First-principles data

## Si₀.₅Ge₀.₅ (001) 2x1, clean, fully strained to Si, in-plane strain −2.0%, reaction SiH2Cl2(g) → SiHCl2* + H* (dissociative adsorption) at the two atoms of one dimer (bare Si and bare Si), 2.36 nm² cell
transition-state theory on rev-vdW-DF2//r2SCAN+rVV10 results
remark: r2SCAN+rVV10 missed its lab check on barriers; one random arrangement of the alloy
log10 of the gas-surface reaction rate in s⁻¹ per free site at a reactant gas pressure of 1 Torr and 400 °C: 1.4
log10 of the gas-surface reaction rate in s⁻¹ per free site at a reactant gas pressure of 1 Torr and 600 °C: 1.4
log10 of the gas-surface reaction rate in s⁻¹ per free site at a reactant gas pressure of 1 Torr and 800 °C: 1.5
log10 of the gas-surface reaction rate in s⁻¹ per free site at a reactant gas pressure of 1 Torr and 1000 °C: 1.5
log₁₀ of the first-order rate constant for reaction from the adsorbed state, in s⁻¹, at 400 °C: 9.3
log₁₀ of the first-order rate constant for reaction from the adsorbed state, in s⁻¹, at 600 °C: 9.9

## anatase titanium dioxide, Arᵢ center
DD-RSH-CAM results
remark: the carriers may be the host's own; a lower state may be missing; the guest may have taken a host atom's site; this method missed its lab check
upper limit of the stable charge-state range: 2 e

## gas-phase DI channel e⁻ + BH₂(NH₃) → 2e⁻ + BH(NH₃)⁺ + H
PBE0-D3(BJ)//ωB97X-D3(BJ) results
remark: not checked against measurements
0 K thermochemical limit for the reaction: 10.31 eV

## Pt2CdZn (P4/mmm), r2SCAN structure
HSE06 + Boltzmann transport with a constant mean free path results
remark: the same calculation in r2SCAN missed its lab check
ordinary Hall coefficient R0 at 295 K in a weak field parallel to a (negative for electron-like carriers): 0.142 ×10⁻¹⁰ m³/C
low-field ordinary RH (295 K, H ∥ c): 3.57 ×10⁻¹⁰ m³/C
direction-averaged ordinary low-field Hall coefficient RH at 295 K (negative for electrons): 1.28 ×10⁻¹⁰ m³/C

## amorphous oxide of In and Ga in the atomic ratio 1:5, O atom (bonded to 1 In and 2 Ga; 3.10 Å from the defect) at interstitial H (charge -1; as a hydroxyl; nearest metals Ga at 2.3 Å, Ga at 2.4 Å, In at 2.6 Å, Ga at 2.8 Å and Ga at 3.0 Å)
r²SCAN results
remark: not checked against measurements; a learned potential made the glass; metals trap two of the electrons, and in HSE06 such forms are almost never as stable as charge +1; without the cell's charged background, about 0.2 eV higher per unit of positive charge; with the core hole its sign may differ
O 1s XPS binding energy shift (initial-state approximation) referenced to the mean of all O sites in the defect-free film: 0.22 eV
O 1s binding energy shift in the initial-state approximation, relative to the same atom without the defect: 0.12 eV

## Ru(EtCp)2 adsorbed on bare monoclinic WO3(001), coverage 0.92 per nm², intact
r2SCAN+rVV10 results
remark: the gap nearly closes, so it's sensitive to the cell and method
dispersion component of the adsorption energy from the nonlocal correlation functional: -0.71 eV

## an antiparallel bilayer of SnSe2 with its upper layer shifted 1/6 of the cell's long diagonal from AbC CbA stacking, under a vertical pressure of 1 GPa, sites lettered from the bottom, anions in capitals, AbC AcB is at 1/3
r2SCAN+rVV10 results
remark: not checked against measurements
energy (enthalpy) with respect to AbC AcB stacking: 92.78 meV per unit cell
interlayer gap Δz between the interfacial atomic planes: 3.369 Å
dipole potential step (upper vacuum relative to lower vacuum): 9.9 mV

## reaction Ti(N(CH3)2)2Cl2* → Ti(N(CH3)2)Cl2* + N(CH3)2* on N/Ti-terminated TiN(100)
rev-vdW-DF2 results
remark: this method puts whole depositions too far uphill
surface reaction energy ΔE, each adsorbate in its own cell: 1.10 eV